DFT results

| Compound | Functional | Remark | Ru monovacancy formation energy [eV] | Energy of formation of a Ru self-interstitial [eV] |
|---|---|---|---|---|
| self-diffusion in bulk Ru | RPBE | the same calculation in r2SCAN missed its lab check | 2.72 | 8.13 |